Simulation summary

When DyCuIn (P-62m) is calculated with r2SCAN, the V/N is 20.7 Å3/atom.